ZrNiSi₂ in No. 31, +1.6% biaxial strain in the (001) plane, other dimensions held by DFT-r2SCAN → electronic DOS in a window of about ±0.2 eV centered on the Fermi energy 0.265 states/eV per atom
Sn₂Si₄C₅Ge in No. 156, -3% biaxial strain in the (0001) plane, other dimensions held by rev-vdW-DF2 → ⟨dNN⟩ 1.978 angstrom, minimum distance from Si to its nearest neighbors 1.866 angstrom, longest Si–X distance (X = first-shell neighbor) 1.891 angstrom